Calculated properties

Calculations on the Zr-Rh compound Zr5Rh (space group Cmcm) with DFT (r2SCAN) yield a formation enthalpy of -0.26 eV per atom. Calculations on Na2ZrGe2O7 (space group P-1) with DFT (r2SCAN) yield a formation enthalpy of -2.38 eV per atom. With DFT (r2SCAN), we obtain for O3-type NaCrS2 a formation enthalpy of -1.27 eV per atom. With r²SCAN+U, we obtain for Cu3Mo2O8(OH)2 (space group P-1) a formation enthalpy of -1.40 eV per atom.